DFT results

At the HSE06+D3 level, ZrTe3Cl6 (P2, #3) shows a formation energy of -1.1 eV/atom.
At the r2SCAN+rVV10 level, Cs4RbAu2Cl3 (P2/m) shows a density of 5.39 g/cm³, an energy above competing phases of 18 meV/atom and a cohesive energy of 3.05 eV/atom.
According to r²SCAN, CsNbB2O6 (Cm, #8) has an electronic permittivity of 3.22, a lowest optical vibration at Γ of 55 cm⁻¹, a highest vibration at Γ, with the longitudinal shift of 1494 cm⁻¹ and a mean frequency of the polar vibrations of 108 cm⁻¹.
At the HSE06 level, GaSiP (Imm2, #44) shows a volume of 20 Å³/atom.